Formula; Case; Theory; Remark; Result
unsupported 12-cation-layer (001) slab cleaved from ferroelectric o-ZrO2 (Pca21); polar axis c, with 2 H2O taken up on each face and 1 × (H⁺ taken off on the positive face and H⁺ added on the negative face) per 27 Å² cell; LDA on r²SCAN+rVV10 geometries; not checked against measurements; "surface energy (mean of both faces, relative to the crystal and free H2O at 0 K) -0.60 J/m2; energy relative to the bulk monoclinic (P21/c) phase and free H2O at 0 K -43.1 meV per cation; energy of the crystal that it was cut from relative to the bulk monoclinic (P21/c) phase 40.1 meV per cation"
isolated slab with 12 metal-atom layers built from bulk antipolar Pbca Hf0.5Zr0.5O2 in the (210) orientation; indexed on a 10.0 × 5.2 × 5.1 Å cell, Hf and Zr in alternate planes, bare; one-shot HSE06 on r²SCAN+rVV10 orbitals and geometries; not checked against measurements; "surface energy (mean of both faces) 1.58 J/m2; energy relative to the bulk monoclinic (P21/c) phase 356.2 meV per cation; energy of the crystal that it was cut from relative to the bulk monoclinic (P21/c) phase 55.1 meV per cation"
a free-standing (-101) film of 5 cation layers cut from monoclinic (P21/c) HfO2; bare; r²SCAN+rVV10; not checked against measurements; "surface energy (mean of both faces) 1.85 J/m2; energy relative to the bulk monoclinic (P21/c) phase 801.2 meV per cation; magnitude of the difference between its faces' vacuum levels 0.00 eV"